Sr2PbO4 in Pbam, holes
functional: r2SCAN + spin-orbit coupling
Seebeck coefficient at 900 K (doping 1e+18 per cm³): 849 μV/K
Seebeck coefficient at 900 K (doping 1e+19 per cm³): 651 μV/K
Seebeck coefficient at 900 K (doping 1e+20 per cm³): 453 μV/K
Seebeck coefficient at 900 K (doping 1e+21 per cm³): 258 μV/K

ErFe4B in P6/mmm
functional: DFT-PBEsol
resistivity at 300 K: 31.0 μΩ cm

TiSi₂O₆ in C2/c, n-type carriers
functional: r2SCAN + spin-orbit coupling
remark: The electrons are so heavy that they may hop rather than move in bands, which the calculation assumes
Seebeck coefficient at 600 K (doping 1e+18 per cm³): -825 μV/K
Seebeck coefficient at 600 K (doping 1e+19 per cm³): -626 μV/K
Seebeck coefficient at 600 K (doping 1e+20 per cm³): -428 μV/K
Seebeck coefficient at 600 K (doping 1e+21 per cm³): -228 μV/K

CuMgO2 in I41/amd
functional: DFT-r2SCAN
rms displacement at 298 K (Cu, c): 0.087 Å
rms displacement at 298 K (Cu, perpendicular to c): 0.059 Å
rms displacement at 298 K (Mg, c): 0.077 Å
rms displacement at 298 K (Mg, perpendicular to c): 0.065 Å
rms displacement at 298 K (O, c): 0.084 Å
rms displacement at 298 K (O, perpendicular to c): 0.065 Å

TbCoSi2 in Cmcm
functional: DFT-r2SCAN
plasma energy (a): 5.0 eV
plasma energy (b): 2.8 eV
plasma energy (c): 5.8 eV

Ag₄Hg₃Sn₂Se₉ in P1
functional: r2SCAN + spin-orbit coupling
remark: The undoped crystal's own electrons and holes change the coefficient by 10 μV/K or more up to 10¹⁸ per cm³ at 600 K and up to 10¹⁹ at 900 K, and the second set's often at heavier doping and lower temperature too. Those values, of which some even have their sign reversed, hang on the gap, and on giving electrons and holes the same relaxation time. r2SCAN usually makes a gap too narrow. HSE06 gives these bands a gap of 0.95 eV
undoped Seebeck coefficient with scattering by density of states (300 K): -860 μV/K
undoped Seebeck coefficient with scattering by density of states (600 K): -422 μV/K
undoped Seebeck coefficient with scattering by density of states (900 K): -271 μV/K

alpha-As2Te3 in C2/m
functional: r2SCAN + spin-orbit coupling
remark: The undoped crystal's own electrons and holes change the coefficient by 10 μV/K or more up to 10¹⁹ per cm³ at 600 K and up to 10²⁰ at 900 K, and the second set's often at heavier doping and lower temperature too. Those values, of which some even have their sign reversed, hang on the gap, and on giving electrons and holes the same relaxation time. r2SCAN usually makes a gap too narrow. HSE06 gives these bands a gap of 0.58 eV
undoped carriers of each sign (300 K): 3.5e+15 per cm³
undoped carriers of each sign (600 K): 9.5e+17 per cm³
undoped carriers of each sign (900 K): 9.6e+18 per cm³

paraelectric hexagonal YGaO₃, free holes
functional: HSE06 + spin-orbit coupling
highest power factor over relaxation time (300 K): 10 ×10¹⁰ W/(m K² s)
highest power factor over relaxation time (600 K): 38 ×10¹⁰ W/(m K² s)
highest power factor over relaxation time (900 K): 55 ×10¹⁰ W/(m K² s)